According to r²SCAN+rVV10, K2CuVS4 (Fddd) has a number of 3p electrons per potassium atom in filled states of 6.0, an occupied K 3p band center relative to the valence band maximum of -13.43 eV, a number of 3d electrons per copper atom in filled states of 9.6, an occupied Cu 3d band center relative to the valence band maximum of -2.21 eV, a number of 3d electrons per vanadium atom in filled states of 3.8 and an occupied V 3d band center relative to the valence band maximum of -2.73 eV.

According to DFT (r2SCAN), CaMg2Au4 (Immm, no. 71) has a Mg quadrupolar coupling magnitude of 1.36 MHz and a highest NQR transition frequency for Mg of 0.393 MHz.